DFT results

- amorphous ZrO2 network, one Ne atom, at one cell's bottleneck, in a ring of 4 Zr and 4 O atoms, centred 1.53 Å from the nearest atom of the undisturbed glass, closest contact Ne to O 2.11 Å: r2SCAN+rVV10 (remark: not checked against measurements; a learned potential made the glass) barrier to permeation (highest point of the easiest path through the glass, relative to the free gas) 2.98 eV, barrier to diffusion (highest point of the easiest path through the glass, relative to the lowest site) 2.41 eV, zero-point correction to the barrier to permeation 0.05 eV
- adsorbate-free Co (0001) facet, C atom (in C2H5; bonded to 3 H and C) of reacted GaEt3 (split into C4H10Ga (on Co) and C2H5 (on Co)), coverage 1.19 per nm²: PBEsol ΔSCF on r2SCAN+rVV10 geometries (remark: not checked against measurements; other products may be lower) core-level C 1s binding-energy shift (relative to C bonded to 3 H and C in gaseous GaEt3, after adding the adsorbate-free surface's work function) -0.86 eV
- parallel bilayer of H-MoTe2 in AbA AbA stacking, at +1% biaxial strain, sites lettered from the bottom, anions in capitals: r2SCAN+rVV10 (remark: not checked against measurements) energy relative to AbA BcB stacking 86.51 meV per unit cell, interlayer spacing between the facing atomic planes 4.269 Å
- methylated amorphous SiO2 (a model of SiOCH), with 2.8 Si-CH3 and 1.4 OH per nm², 3-hexyne adsorbed, 1.45 nm² cell: transition-state theory on r2SCAN+rVV10 (remark: not checked against measurements; one patch of a glass that a learned potential made; the slab may have a lower form) Arrhenius activation energy of molecular desorption (250 °C) 0.65 eV, log10 of the prefactor of molecular desorption in s⁻¹ (250 °C) 16.6, log10 of the rate constant of molecular desorption in s⁻¹ (150 °C) 8.8, log10 of the rate constant of molecular desorption in s⁻¹ (250 °C) 10.3, log10 of the rate constant of molecular desorption in s⁻¹ (350 °C) 11.3, log10 of the rate constant of molecular desorption in s⁻¹ (450 °C) 12.0